DFT results

Hf6CoGa2(11-20) surface (No. 189) by DFT (r2SCAN) (remark: on the first side of (11−20), next to Hf) => DFT-r2SCAN reaction barrier for H2 dissociation from the adsorbed molecular precursor 0.06 eV, EFS(H2 dissociation, adjacent fragments, r²SCAN) -2.53 eV, r2SCAN saddle-point energy for H2 dissociation -0.37 eV
Y5Ni2 (No. 15) by DFT (r2SCAN) => modulus of elasticity in shear 18 GPa, modulus of elasticity in tension 48 GPa